## Si dangling bond back-bonded to two C and one O near the SiO₂/3C-SiC(001) interface, 0.8 Å into the 3C-SiC from interface 2, total charge 0, reaction: Si• + H2 → Si-H + H
HISS results
remark: one path at one site in one model; the same calculation in HSE06 missed its lab check
relative energy of the initial state (zero: separated neutral dangling bond and H₂ gas molecule): 0.02 eV
energy of the transition state with respect to the neutral dangling bond plus free H₂: 1.24 eV
formation energy of the final state from the neutral dangling bond and gas-phase H₂: 1.05 eV
reaction energy ΔE_r with non-interacting reactants and non-interacting products: 1.03 eV